Simulation summary

- PbTl₂GeTe₂ (R3m), 2D form, 2 layers: LDA cleavage energy Ecl 0.24 J/m²
- ordered GaSe₀.₅S₀.₅, 2D form: r2SCAN CBM effective mass 0.22 mₑ
- tiemannite (HgSe), (110) surface, 19.9 Å film: Stillinger-Weber (force field) γ_surf 0.53 J/m²
- InGa₃PBi₃ (R3m): PET-OMAD-S (machine-learned potential) Voigt–Reuss–Hill shear modulus 17.69 GPa, Hill-averaged Young's modulus 46.89 GPa, elastic constant C11 72.06 GPa, elastic constant C12 33.84 GPa, elastic constant C13 29.52 GPa, elastic constant C33 73.35 GPa